DFT results

Compound  Symmetry  Case  Theory  Result
Sn2OF2  C2/m, #12  -1.6% (100) biaxial strain  rev-vdW-DF2  E(ε) − E(0) 1.824 meV per atom; mean biaxial stress (tension positive) -0.707 GPa
Re2SSe2Te  P3m1, #156  -  r2SCAN meta-GGA  D(E) averaged from about 0.2 eV below to about 0.2 eV above EF 0.582 states/eV per atom; DOS spin polarization near EF 41.32 %; max. atomic spin moment ms 0.571 μB
W3Ta  Ama2, #40  +1.5% uniaxial strain parallel to [001]  GGA-PBE  a 5.119 angstrom; unit cell dimension b 7.192 angstrom; lattice parameter c 7.369 angstrom; crystal density 17.93 g/cm3; average nearest-neighbor distance ⟨dNN⟩ 2.631 angstrom; minimum first-shell distance around W 2.559 angstrom
Sn4Cu  Ccce, #68  under biaxial strain of +3% in the (010) plane, other dimensions fixed  r2SCAN meta-GGA  mean biaxial stress (tension positive) 3.732 GPa